Relaxed structures from a DFT study of the ligand transfer F* + AlCl(CH3)2 → Cl* + AlF(CH3)2, which hands Cl to a top Hf atom (originally bonded to 6 F) on amorphous HfOF2

They can include metastable forms and reference structures, such as a clean host or a free molecule. Learned potentials proposed many of the starting structures, and made any amorphous part.

A slab (52 F, 26 Hf and 26 O atoms), relaxed in r2SCAN+rVV10 with the first 36 atoms held:
104
Lattice="11.8 0 0 0 11.8 0 0 0 30" pbc="T T F"
F 8.302 3.018 6
F 3.425 2.494 6.614
F 1.346 1.052 7.099
F 0.21 4.776 7.08
F 6.943 0.965 7.198
F 10.165 1.207 7.404
F 5.303 10.45 7.397
O 11.278 10.572 7.471
O 2.032 9.123 7.688
Hf 8.49 2.426 7.787
F 11.496 7.227 7.981
Hf 2.991 1.745 8.289
F 5.58 5.36 8.307
F 3.144 11.524 8.331
F 10.253 3.521 8.374
Hf 11.736 0.439 8.486
Hf 0.27 9.194 8.462
Hf 3.799 9.376 8.499
O 4.122 7.472 8.623
O 7.626 3.801 8.783
Hf 11.379 5.32 8.775
F 4.939 1.356 8.904
F 7.758 10.149 8.856
Hf 6.371 11.631 8.862
F 3.465 3.66 9.016
F 1.748 5.72 8.99
F 9.46 5.774 9.131
O 8.056 1.02 9.328
O 1.35 1.747 9.431
Hf 3.831 5.732 9.371
F 10.28 8.85 9.618
Hf 7.201 5.455 9.745
O 7.505 7.398 9.68
O 0.691 10.729 9.743
O 5.174 10.18 9.813
O 10.751 1.074 10.111
F 0.12 4.135 10.295
F 2.728 9.269 10.293
Hf 8.415 8.896 10.488
F 11.499 6.665 10.567
O 5.387 5.481 10.723
F 6.28 0.17 10.896
F 9.159 10.897 10.97
Hf 8.939 1.129 11.114
F 3.426 11.645 11.098
Hf 0.351 2.274 11.218
F 3.121 6.319 11.18
F 9.815 2.916 11.341
F 7.243 2.491 11.484
F 8.004 5.12 11.567
Hf 1.567 10.554 11.618
O 2.175 2.966 11.736
F 4.765 8.188 11.671
O 7.019 9.562 11.776
Hf 5.062 10.367 11.86
O 0.439 9.033 12.148
F 4.748 2.519 12.154
O 9.201 8.125 12.168
O 0.824 0.521 12.266
Hf 11.141 7.362 12.464
Hf 4.88 6.273 12.553
F 7.825 0.64 12.826
F 10.231 0.774 12.846
O 3.162 10.089 12.904
F 5.337 0.263 13.143
O 11.676 2.965 13.092
F 6.142 4.377 13.148
O 10.06 5.626 13.126
O 6.722 6.856 13.127
Hf 6.418 2.08 13.311
O 0.733 6.103 13.319
Hf 3.115 3.066 13.356
O 3.574 4.991 13.437
Hf 7.481 8.71 13.583
Hf 8.078 5.36 13.814
O 5.591 9.485 13.803
F 8.078 3.151 13.854
F 8.815 10.321 13.869
O 3.982 7.299 14.122
Hf 11.776 1.109 14.172
Hf 11.374 4.584 14.286
F 2.047 1.6 14.359
F 10.945 8.156 14.422
F 4.841 2.468 14.57
Hf 3.715 9.234 14.573
F 1.734 4.077 14.658
Hf 2.31 6.247 14.715
F 8.538 7.26 14.682
O 0.546 11.107 14.826
F 7.115 0.883 15.099
O 1.854 8.314 15.069
F 9.986 0.701 15.318
F 9.605 4.593 15.268
F 7.074 5.179 15.423
F 11.548 2.673 15.497
Hf 0.233 9.396 15.626
F 7.375 9.555 15.629
Hf 8.455 11.264 15.737
F 0.378 5.797 15.763
F 10.051 10.016 16.153
F 3.801 10.277 16.17
F 3.022 5.777 16.406
F 0.587 9.409 17.474
F 8.162 11.564 17.558

A slab (1 Al, 2 C, 1 Cl, 52 F, 6 H, 26 Hf and 26 O atoms), relaxed in r2SCAN+rVV10 with the first 36 atoms held:
114
Lattice="11.8 0 0 0 11.8 0 0 0 30" pbc="T T F"
F 8.302 3.018 6
F 3.425 2.494 6.614
F 1.346 1.052 7.099
F 0.21 4.776 7.08
F 6.943 0.965 7.198
F 10.165 1.207 7.404
F 5.303 10.45 7.397
O 11.278 10.572 7.471
O 2.032 9.123 7.688
Hf 8.49 2.426 7.787
F 11.496 7.227 7.981
Hf 2.991 1.745 8.289
F 5.58 5.36 8.307
F 3.144 11.524 8.331
F 10.253 3.521 8.374
Hf 11.736 0.439 8.486
Hf 0.27 9.194 8.462
Hf 3.799 9.376 8.499
O 4.122 7.472 8.623
O 7.626 3.801 8.783
Hf 11.379 5.32 8.775
F 4.939 1.356 8.904
F 7.758 10.149 8.856
Hf 6.371 11.631 8.862
F 3.465 3.66 9.016
F 1.748 5.72 8.99
F 9.46 5.774 9.131
O 8.056 1.02 9.328
O 1.35 1.747 9.431
Hf 3.831 5.732 9.371
F 10.28 8.85 9.618
Hf 7.201 5.455 9.745
O 7.505 7.398 9.68
O 0.691 10.729 9.743
O 5.174 10.18 9.813
O 10.751 1.074 10.111
F 0.141 4.138 10.286
F 2.743 9.281 10.301
Hf 8.417 8.9 10.491
F 11.468 6.659 10.598
O 5.393 5.442 10.707
F 6.255 0.181 10.897
F 9.176 10.891 10.951
Hf 8.944 1.124 11.104
Hf 0.355 2.274 11.201
F 3.136 6.304 11.179
F 3.428 11.626 11.166
F 9.785 2.931 11.293
F 7.281 2.494 11.575
F 7.982 5.129 11.597
F 4.841 8.159 11.611
Hf 1.58 10.544 11.645
O 2.196 2.917 11.732
O 7.032 9.584 11.792
Hf 5.029 10.301 11.876
O 0.45 9.007 12.099
O 0.814 0.527 12.237
F 4.81 2.488 12.188
O 9.205 8.135 12.173
Hf 4.906 6.226 12.531
Hf 11.138 7.401 12.497
F 7.823 0.557 12.805
F 10.203 0.801 12.829
O 3.168 9.972 12.938
O 11.634 2.982 13.048
O 9.988 5.619 13.108
O 6.733 6.896 13.145
F 5.314 0.204 13.18
F 6.137 4.499 13.215
Hf 3.136 2.998 13.347
O 0.665 6.036 13.298
Hf 6.437 1.955 13.354
O 3.6 4.91 13.396
Hf 7.485 8.753 13.594
Hf 8.08 5.405 13.775
O 5.581 9.476 13.829
O 3.849 7.276 13.898
F 8.876 10.313 13.88
F 7.953 3.194 13.993
Hf 11.757 1.12 14.139
Hf 11.315 4.561 14.27
F 2.035 1.556 14.365
F 11.075 8.239 14.452
F 4.881 2.428 14.604
F 1.703 4.001 14.568
Hf 2.288 6.136 14.636
F 8.577 7.265 14.663
Hf 3.732 9.103 14.662
O 0.392 11.103 14.667
F 7.168 0.791 15.097
O 1.86 8.102 15.066
F 9.974 0.783 15.318
F 9.492 4.665 15.272
F 11.496 2.723 15.47
F 6.907 5.496 15.541
F 7.445 9.554 15.628
Hf 0.488 9.448 15.667
F 0.376 5.674 15.758
F 2.595 10.316 15.843
Hf 8.591 11.212 15.782
F 10.189 10.049 16.191
F 3.081 5.574 16.271
Cl 5.019 8.078 16.678
H 8.554 7.763 17.125
Al 6.484 6.215 17.159
H 4.906 4.214 17.405
F 0.571 9.409 17.552
F 8.187 11.553 17.581
C 8.073 7.094 17.839
C 5.428 4.888 18.086
H 8.817 6.342 18.126
H 6.075 4.283 18.73
H 4.665 5.342 18.722
H 7.848 7.678 18.736

A slab (1 Al, 2 C, 1 Cl, 52 F, 6 H, 26 Hf and 26 O atoms), relaxed in r2SCAN+rVV10 with the first 36 atoms held:
114
Lattice="11.8 0 0 0 11.8 0 0 0 30" pbc="T T F"
F 8.302 3.018 6
F 3.425 2.494 6.614
F 1.346 1.052 7.099
F 0.21 4.776 7.08
F 6.943 0.965 7.198
F 10.165 1.207 7.404
F 5.303 10.45 7.397
O 11.278 10.572 7.471
O 2.032 9.123 7.688
Hf 8.49 2.426 7.787
F 11.496 7.227 7.981
Hf 2.991 1.745 8.289
F 5.58 5.36 8.307
F 3.144 11.524 8.331
F 10.253 3.521 8.374
Hf 11.736 0.439 8.486
Hf 0.27 9.194 8.462
Hf 3.799 9.376 8.499
O 4.122 7.472 8.623
O 7.626 3.801 8.783
Hf 11.379 5.32 8.775
F 4.939 1.356 8.904
F 7.758 10.149 8.856
Hf 6.371 11.631 8.862
F 3.465 3.66 9.016
F 1.748 5.72 8.99
F 9.46 5.774 9.131
O 8.056 1.02 9.328
O 1.35 1.747 9.431
Hf 3.831 5.732 9.371
F 10.28 8.85 9.618
Hf 7.201 5.455 9.745
O 7.505 7.398 9.68
O 0.691 10.729 9.743
O 5.174 10.18 9.813
O 10.751 1.074 10.111
F 0.143 4.138 10.285
F 2.744 9.281 10.301
Hf 8.417 8.901 10.49
F 11.468 6.658 10.597
O 5.393 5.443 10.707
F 6.252 0.183 10.897
F 9.179 10.891 10.95
Hf 8.944 1.123 11.105
Hf 0.355 2.274 11.201
F 3.137 6.305 11.178
F 3.428 11.626 11.167
F 9.787 2.931 11.292
F 7.285 2.491 11.581
F 7.98 5.129 11.597
F 4.841 8.161 11.61
Hf 1.579 10.543 11.647
O 2.197 2.913 11.732
O 7.033 9.587 11.791
Hf 5.027 10.299 11.875
O 0.45 9.006 12.099
O 0.812 0.526 12.237
F 4.815 2.489 12.191
O 9.206 8.136 12.172
Hf 4.907 6.226 12.532
Hf 11.138 7.401 12.497
F 7.821 0.548 12.805
F 10.199 0.804 12.833
O 3.166 9.97 12.938
O 11.636 2.983 13.048
O 9.988 5.619 13.107
O 6.736 6.901 13.143
F 5.31 0.201 13.183
F 6.132 4.517 13.219
Hf 3.138 2.998 13.347
O 0.666 6.035 13.297
Hf 6.438 1.944 13.357
O 3.598 4.91 13.392
Hf 7.486 8.757 13.592
Hf 8.078 5.409 13.776
O 5.581 9.477 13.828
O 3.851 7.275 13.899
F 8.883 10.313 13.883
F 7.94 3.196 14
Hf 11.757 1.12 14.139
Hf 11.316 4.561 14.268
F 2.036 1.555 14.364
F 11.078 8.238 14.451
F 4.883 2.425 14.605
F 1.704 3.999 14.568
Hf 2.289 6.134 14.636
F 8.581 7.268 14.659
Hf 3.733 9.101 14.664
O 0.392 11.102 14.666
F 7.172 0.786 15.1
O 1.861 8.1 15.065
F 9.977 0.781 15.323
F 9.491 4.665 15.271
F 11.496 2.723 15.47
F 6.913 5.508 15.547
F 7.445 9.554 15.627
Hf 0.489 9.447 15.667
F 0.378 5.674 15.757
F 2.595 10.315 15.843
Hf 8.595 11.208 15.786
F 10.193 10.045 16.194
F 3.086 5.571 16.27
Cl 5.017 8.084 16.681
H 8.592 7.742 17.092
Al 6.497 6.234 17.165
H 4.942 4.212 17.446
F 0.572 9.402 17.552
F 8.191 11.551 17.585
C 8.076 7.136 17.837
C 5.45 4.913 18.111
H 8.797 6.401 18.211
H 4.674 5.381 18.722
H 7.828 7.791 18.678
H 6.093 4.336 18.782

A slab (1 Al, 2 C, 1 Cl, 52 F, 6 H, 26 Hf and 26 O atoms), relaxed in r2SCAN+rVV10 with the first 36 atoms held:
114
Lattice="11.8 0 0 0 11.8 0 0 0 30" pbc="T T F"
F 8.302 3.018 6
F 3.425 2.494 6.614
F 1.346 1.052 7.099
F 0.21 4.776 7.08
F 6.943 0.965 7.198
F 10.165 1.207 7.404
F 5.303 10.45 7.397
O 11.278 10.572 7.471
O 2.032 9.123 7.688
Hf 8.49 2.426 7.787
F 11.496 7.227 7.981
Hf 2.991 1.745 8.289
F 5.58 5.36 8.307
F 3.144 11.524 8.331
F 10.253 3.521 8.374
Hf 11.736 0.439 8.486
Hf 0.27 9.194 8.462
Hf 3.799 9.376 8.499
O 4.122 7.472 8.623
O 7.626 3.801 8.783
Hf 11.379 5.32 8.775
F 4.939 1.356 8.904
F 7.758 10.149 8.856
Hf 6.371 11.631 8.862
F 3.465 3.66 9.016
F 1.748 5.72 8.99
F 9.46 5.774 9.131
O 8.056 1.02 9.328
O 1.35 1.747 9.431
Hf 3.831 5.732 9.371
F 10.28 8.85 9.618
Hf 7.201 5.455 9.745
O 7.505 7.398 9.68
O 0.691 10.729 9.743
O 5.174 10.18 9.813
O 10.751 1.074 10.111
F 0.123 4.131 10.291
F 2.738 9.272 10.294
Hf 8.415 8.896 10.487
F 11.491 6.65 10.572
O 5.387 5.483 10.725
F 6.283 0.166 10.897
F 9.157 10.897 10.968
Hf 8.938 1.129 11.113
F 3.43 11.641 11.101
Hf 0.349 2.273 11.218
F 3.12 6.31 11.184
F 9.813 2.918 11.338
F 7.242 2.49 11.483
F 8.003 5.125 11.57
Hf 1.569 10.549 11.617
O 2.174 2.967 11.736
F 4.764 8.184 11.672
O 7.02 9.561 11.779
Hf 5.062 10.362 11.861
O 0.457 9.006 12.095
F 4.748 2.517 12.154
O 9.199 8.123 12.167
O 0.825 0.518 12.258
Hf 11.142 7.367 12.463
Hf 4.878 6.269 12.557
F 7.827 0.641 12.83
F 10.232 0.766 12.83
O 3.16 10.092 12.917
F 5.339 0.259 13.143
O 11.673 2.958 13.092
O 10.064 5.624 13.134
O 6.717 6.855 13.141
F 6.142 4.377 13.152
Hf 6.418 2.081 13.311
O 0.731 6.118 13.348
Hf 3.113 3.056 13.357
O 3.577 4.985 13.451
Hf 7.487 8.71 13.586
Hf 8.083 5.36 13.816
O 5.59 9.474 13.803
F 8.078 3.154 13.851
F 8.82 10.323 13.878
O 3.954 7.304 14.113
Hf 11.771 1.085 14.164
Hf 11.374 4.571 14.289
F 2.047 1.575 14.353
F 10.965 8.253 14.375
F 4.837 2.464 14.57
Hf 3.72 9.236 14.581
F 1.744 4.059 14.656
Hf 2.308 6.233 14.731
F 8.555 7.263 14.678
O 0.478 11.049 14.769
F 7.099 0.903 15.097
O 1.856 8.323 15.151
F 9.955 0.741 15.294
F 9.609 4.576 15.272
F 7.085 5.183 15.43
F 11.568 2.65 15.498
F 7.383 9.561 15.631
Hf 0.232 9.373 15.702
Hf 8.448 11.284 15.731
F 0.404 5.729 15.783
F 10.063 10.107 16.203
F 3.921 10.261 16.181
F 3.038 5.782 16.426
F 11.355 7.985 17.151
F 8.131 11.589 17.552
Cl 1.103 10.254 17.868
H 2.151 6.952 18.622
Al 0.028 8.361 18.845
H 9.687 9.713 19.207
C 1.421 7.148 19.411
H 1.006 6.179 19.706
C 10.295 9.035 19.812
H 9.643 8.222 20.142
H 1.968 7.534 20.275
H 10.593 9.584 20.709

A slab (1 Cl, 51 F, 26 Hf and 26 O atoms), relaxed in r2SCAN+rVV10 with the first 36 atoms held:
104
Lattice="11.8 0 0 0 11.8 0 0 0 30" pbc="T T F"
F 8.302 3.018 6
F 3.425 2.494 6.614
F 1.346 1.052 7.099
F 0.21 4.776 7.08
F 6.943 0.965 7.198
F 10.165 1.207 7.404
F 5.303 10.45 7.397
O 11.278 10.572 7.471
O 2.032 9.123 7.688
Hf 8.49 2.426 7.787
F 11.496 7.227 7.981
Hf 2.991 1.745 8.289
F 5.58 5.36 8.307
F 3.144 11.524 8.331
F 10.253 3.521 8.374
Hf 11.736 0.439 8.486
Hf 0.27 9.194 8.462
Hf 3.799 9.376 8.499
O 4.122 7.472 8.623
O 7.626 3.801 8.783
Hf 11.379 5.32 8.775
F 4.939 1.356 8.904
F 7.758 10.149 8.856
Hf 6.371 11.631 8.862
F 3.465 3.66 9.016
F 1.748 5.72 8.99
F 9.46 5.774 9.131
O 8.056 1.02 9.328
O 1.35 1.747 9.431
Hf 3.831 5.732 9.371
F 10.28 8.85 9.618
Hf 7.201 5.455 9.745
O 7.505 7.398 9.68
O 0.691 10.729 9.743
O 5.174 10.18 9.813
O 10.751 1.074 10.111
F 0.122 4.134 10.294
F 2.728 9.268 10.293
Hf 8.415 8.897 10.488
F 11.497 6.664 10.568
O 5.387 5.481 10.723
F 6.272 0.174 10.894
F 9.16 10.898 10.967
Hf 8.94 1.131 11.111
F 3.423 11.643 11.098
Hf 0.351 2.274 11.219
F 3.123 6.318 11.181
F 9.817 2.919 11.339
F 7.244 2.497 11.483
F 8.004 5.122 11.567
Hf 1.566 10.553 11.619
O 2.175 2.962 11.738
F 4.766 8.187 11.673
O 7.02 9.565 11.777
Hf 5.061 10.366 11.861
O 0.44 9.03 12.148
F 4.748 2.518 12.155
O 9.201 8.132 12.172
O 0.82 0.518 12.266
Hf 11.141 7.361 12.464
Hf 4.882 6.27 12.554
F 7.82 0.635 12.81
F 10.226 0.777 12.846
O 3.162 10.086 12.905
F 5.332 0.26 13.143
O 11.675 2.962 13.093
F 6.142 4.38 13.148
O 10.058 5.625 13.126
O 6.723 6.859 13.128
Hf 6.419 2.073 13.308
O 0.732 6.101 13.319
Hf 3.116 3.062 13.359
O 3.573 4.987 13.437
Hf 7.483 8.713 13.585
Hf 8.075 5.36 13.815
O 5.592 9.484 13.806
F 8.072 3.148 13.859
F 8.802 10.34 13.888
O 3.983 7.296 14.123
Hf 11.77 1.104 14.172
Hf 11.371 4.582 14.285
F 2.042 1.597 14.359
F 10.946 8.153 14.422
F 4.845 2.463 14.57
Hf 3.717 9.23 14.573
F 1.733 4.073 14.66
Hf 2.309 6.244 14.714
F 8.54 7.261 14.682
O 0.545 11.103 14.825
F 7.125 0.855 15.083
O 1.854 8.31 15.065
F 9.979 0.68 15.317
F 9.603 4.593 15.267
F 7.072 5.183 15.424
F 11.538 2.667 15.497
Hf 0.236 9.392 15.626
F 7.377 9.545 15.639
F 0.377 5.794 15.763
Hf 8.452 11.252 15.771
F 10.049 9.998 16.152
F 3.799 10.27 16.173
F 3.016 5.78 16.41
F 0.592 9.407 17.473
Cl 8.075 11.677 18.004

A slab (1 Al, 2 C, 1 Cl, 52 F, 6 H, 26 Hf and 26 O atoms), relaxed in r2SCAN+rVV10 with the first 36 atoms held:
114
Lattice="11.8 0 0 0 11.8 0 0 0 30" pbc="T T F"
F 8.302 3.018 6
F 3.425 2.494 6.614
F 1.346 1.052 7.099
F 0.21 4.776 7.08
F 6.943 0.965 7.198
F 10.165 1.207 7.404
F 5.303 10.45 7.397
O 11.278 10.572 7.471
O 2.032 9.123 7.688
Hf 8.49 2.426 7.787
F 11.496 7.227 7.981
Hf 2.991 1.745 8.289
F 5.58 5.36 8.307
F 3.144 11.524 8.331
F 10.253 3.521 8.374
Hf 11.736 0.439 8.486
Hf 0.27 9.194 8.462
Hf 3.799 9.376 8.499
O 4.122 7.472 8.623
O 7.626 3.801 8.783
Hf 11.379 5.32 8.775
F 4.939 1.356 8.904
F 7.758 10.149 8.856
Hf 6.371 11.631 8.862
F 3.465 3.66 9.016
F 1.748 5.72 8.99
F 9.46 5.774 9.131
O 8.056 1.02 9.328
O 1.35 1.747 9.431
Hf 3.831 5.732 9.371
F 10.28 8.85 9.618
Hf 7.201 5.455 9.745
O 7.505 7.398 9.68
O 0.691 10.729 9.743
O 5.174 10.18 9.813
O 10.751 1.074 10.111
F 0.125 4.132 10.291
F 2.734 9.271 10.29
Hf 8.409 8.907 10.491
F 11.501 6.675 10.571
O 5.386 5.469 10.737
F 6.314 0.154 10.907
F 9.14 10.891 10.974
Hf 8.932 1.128 11.129
F 3.444 11.655 11.101
Hf 0.354 2.264 11.212
F 3.11 6.336 11.171
F 9.802 2.921 11.326
F 7.255 2.471 11.538
F 8.013 5.058 11.559
Hf 1.587 10.561 11.61
O 2.185 2.967 11.738
F 4.754 8.202 11.674
O 7.009 9.535 11.796
Hf 5.074 10.392 11.878
O 0.454 9.03 12.115
F 4.789 2.534 12.195
O 9.217 8.165 12.171
O 0.872 0.524 12.261
Hf 4.842 6.311 12.544
Hf 11.15 7.401 12.459
F 10.299 0.742 12.736
F 7.873 0.628 12.883
O 3.162 10.093 12.911
O 10.088 5.55 13.013
O 11.675 2.96 13.073
O 6.731 6.758 13.074
F 5.371 0.282 13.161
F 6.217 4.293 13.303
O 0.725 6.133 13.326
Hf 6.46 2.071 13.391
Hf 3.14 3.068 13.351
O 3.592 5.003 13.434
Hf 7.413 8.625 13.597
Hf 8.174 5.308 13.699
O 5.57 9.53 13.8
F 8.186 3.16 13.867
O 3.967 7.324 14.129
Hf 11.788 1.107 14.157
Hf 11.399 4.573 14.26
F 2.059 1.622 14.362
F 10.956 8.247 14.415
F 8.716 7.166 14.471
F 8.344 10.231 14.466
F 4.833 2.443 14.604
F 1.73 4.098 14.619
Hf 3.711 9.272 14.599
Hf 2.292 6.282 14.72
O 0.56 11.115 14.84
F 9.987 0.748 15.112
O 1.836 8.332 15.1
F 7.182 1.081 15.193
F 9.606 4.65 15.23
F 11.558 2.703 15.476
F 7.177 5.455 15.536
F 6.722 8.052 15.543
Hf 0.22 9.438 15.695
F 0.363 5.796 15.754
F 3.644 10.374 16.153
Hf 8.493 11.565 16.156
F 10.074 10.211 16.309
F 2.986 5.724 16.392
H 9.796 6.969 16.693
Al 7.197 6.816 16.785
Cl 6.821 10.439 17.329
C 9.01 7.115 17.437
H 4.718 6.62 17.52
F 0.632 9.438 17.529
F 9.024 0.847 17.59
H 9.107 8.13 17.838
C 5.702 6.613 17.989
H 9.238 6.443 18.27
H 5.764 5.682 18.561
H 5.719 7.426 18.723

A slab (1 Al, 2 C, 1 Cl, 52 F, 6 H, 26 Hf and 26 O atoms), relaxed in r2SCAN+rVV10 with the first 36 atoms held:
114
Lattice="11.8 0 0 0 11.8 0 0 0 30" pbc="T T F"
F 8.302 3.018 6
F 3.425 2.494 6.614
F 1.346 1.052 7.099
F 0.21 4.776 7.08
F 6.943 0.965 7.198
F 10.165 1.207 7.404
F 5.303 10.45 7.397
O 11.278 10.572 7.471
O 2.032 9.123 7.688
Hf 8.49 2.426 7.787
F 11.496 7.227 7.981
Hf 2.991 1.745 8.289
F 5.58 5.36 8.307
F 3.144 11.524 8.331
F 10.253 3.521 8.374
Hf 11.736 0.439 8.486
Hf 0.27 9.194 8.462
Hf 3.799 9.376 8.499
O 4.122 7.472 8.623
O 7.626 3.801 8.783
Hf 11.379 5.32 8.775
F 4.939 1.356 8.904
F 7.758 10.149 8.856
Hf 6.371 11.631 8.862
F 3.465 3.66 9.016
F 1.748 5.72 8.99
F 9.46 5.774 9.131
O 8.056 1.02 9.328
O 1.35 1.747 9.431
Hf 3.831 5.732 9.371
F 10.28 8.85 9.618
Hf 7.201 5.455 9.745
O 7.505 7.398 9.68
O 0.691 10.729 9.743
O 5.174 10.18 9.813
O 10.751 1.074 10.111
F 0.126 4.133 10.291
F 2.736 9.271 10.295
Hf 8.415 8.898 10.488
F 11.491 6.652 10.569
O 5.388 5.483 10.724
F 6.27 0.172 10.895
F 9.159 10.897 10.965
Hf 8.94 1.132 11.11
F 3.426 11.638 11.104
Hf 0.35 2.274 11.217
F 3.124 6.311 11.185
F 9.812 2.921 11.334
F 7.244 2.495 11.486
F 8.002 5.126 11.57
Hf 1.566 10.547 11.621
O 2.177 2.963 11.738
F 4.769 8.185 11.676
O 7.022 9.566 11.783
Hf 5.06 10.359 11.861
O 0.453 9.006 12.106
F 4.75 2.514 12.156
O 9.2 8.131 12.171
O 0.82 0.518 12.254
Hf 11.141 7.361 12.461
Hf 4.882 6.262 12.559
F 7.819 0.629 12.81
F 10.223 0.773 12.834
O 3.161 10.085 12.918
F 5.331 0.252 13.145
O 11.672 2.958 13.088
F 6.137 4.39 13.149
O 10.059 5.623 13.132
O 6.72 6.862 13.14
Hf 6.418 2.064 13.307
O 0.73 6.109 13.336
Hf 3.114 3.052 13.359
O 3.573 4.981 13.447
Hf 7.491 8.714 13.588
Hf 8.077 5.361 13.817
O 5.596 9.478 13.813
F 8.063 3.148 13.86
F 8.818 10.336 13.907
O 3.962 7.297 14.115
Hf 11.767 1.081 14.16
Hf 11.369 4.569 14.286
F 2.043 1.574 14.352
F 10.958 8.222 14.39
F 4.846 2.458 14.571
Hf 3.727 9.228 14.582
F 1.737 4.056 14.655
Hf 2.305 6.23 14.723
F 8.553 7.262 14.68
O 0.478 11.047 14.746
F 7.119 0.856 15.082
O 1.858 8.314 15.127
F 9.96 0.706 15.303
F 9.602 4.574 15.267
F 7.078 5.188 15.431
F 11.552 2.647 15.493
F 7.391 9.548 15.648
Hf 0.239 9.368 15.677
F 0.392 5.746 15.771
Hf 8.455 11.262 15.775
F 10.075 10.07 16.22
F 3.864 10.229 16.203
F 3.031 5.765 16.415
F 11.615 8.11 17.324
F 1.015 10.176 17.411
Cl 8.05 11.707 18.006
H 2.767 7.572 18.253
Al 0.645 8.924 18.728
C 2.294 8.005 19.139
H 10.265 10.088 19.366
H 3.022 8.682 19.596
H 2.142 7.184 19.844
C 11.114 9.671 19.915
H 11.522 10.475 20.534
H 10.713 8.921 20.601
